Formula, Symmetry, System, Method, Result, experimental value
C10H6S2, P-1, -, HSE06+D3, calculated minimum direct band gap 3.333 eV, -
C10H10Br2N2, P-1, at 4 GPa, HISS, calculated minimum direct band gap 2.109 eV, -
Fr2NiF6, Fm-3m, +1.5% biaxial strain in the (001) plane, DSH, calculated minimum direct band gap 8.282 eV, -
vanadyl phosphate, P42/mbc, +2% uniaxial strain along [001], DD-r2SCANH, calculated minimum direct band gap 4.501 eV, -
NaLi2Rh3Te6, R-3, -, HSE06 hybrid DFT, calculated minimum direct band gap 0.878 eV; reciprocal of the direction-averaged inverse hole effective mass 0.462 m0, -
Cs2GeTe2, Ibam, -, HSE06 hybrid DFT, calculated minimum direct band gap 1.903 eV, -
dolomite CaMgC2O6, R-3, +1.6% uniaxial strain along [11-20], rev-vdW-DF2, calculated minimum direct band gap 5.426 eV, -
LaScAl2O6, P-3m1, +1.5% uniaxial strain along [11-20], HSE06 hybrid DFT, calculated minimum direct band gap 5.309 eV; median optical transition energy 10.88 eV, -
Cd3Hg2ZnTe6, P3m1, +1.6% biaxial strain in the (0001) plane, HSE06 hybrid DFT, calculated minimum direct band gap 0.732 eV; strain energy E_s 3.776 meV per atom; mean biaxial stress (tension positive) 1.170 GPa, -
AgAuIn2Te4, I-4, -, r2SCAN0, calculated minimum direct band gap 1.246 eV, -
KRbSe2O8F2, P1, -2% biaxial strain in the (010) plane, HSE06 hybrid DFT, calculated minimum direct band gap 5.709 eV, -
Fr3RbNa2BiAs, P3m1, -, HSE12s, calculated minimum direct band gap 0.195 eV, -
Ag2InAsTe4, I-4, -, DFT (PBEsol), calculated minimum direct band gap 0.788 eV, -
SrIn2SnO6, R-3, -, r2SCANh, calculated minimum direct band gap 3.790 eV, -
GeH2ClI, Pna21, -, DD-RSH-CAM, calculated minimum direct band gap 6.271 eV, -
HgZnSe2, P63mc, -, HSE06 hybrid DFT, calculated minimum direct band gap 0.471 eV, -
Ga3Al3P4N2, P3m1, -, r2SCAN meta-GGA, calculated minimum direct band gap 0.319 eV, -
COSe, R3m, on the lattice of COS, HSE06+D3, calculated minimum direct band gap 5.292 eV; reciprocal of the direction-averaged inverse hole effective mass 2.285 m0; arithmetic mean of the Voigt and Reuss shear moduli 4.38 GPa; E_VRH 11.26 GPa; elastic modulus C11 12.16 GPa; elastic modulus C12 5.19 GPa, -
SrSn2Te3, Immm, -, HSE06 hybrid DFT, calculated minimum direct band gap 0.990 eV, -
ordered AlP0.5Sb0.5, Pmc21, -, DFT (PBEsol), calculated minimum direct band gap 0.768 eV, -
InAl2N3, Amm2, -, HSE06 hybrid DFT, calculated minimum direct band gap 2.826 eV, -
niobium(V) oxide, C2/m, +1.5% shear strain between [001] and [010], DD-r2SCANH, calculated minimum direct band gap 5.251 eV, "unstrained Nb2O5 (orthorhombic, Pbam): band gap 3.5 eV"
GaF3, R-3c, -, HSE06@PBE, calculated minimum direct band gap 7.341 eV, band gap 9.8 eV
ZrTiGe2O8, I-4, -, HSE06 hybrid DFT, calculated minimum direct band gap 4.443 eV, -